HgGeSe (P2_1/m) was studied in PET-OMat-S (machine-learned potential) (remark: doubtful: it relaxed to a cell whose proportions differ from the given one's by over 8%; without LO-TO splitting), where its highest zone-center phonon frequency equals 188 cm⁻¹.
Within PBEsol, SrBiO3 (P21/c) (remark: doubtful) is found to have a hole mass (harmonic mean over directions) of 0.945 m_e.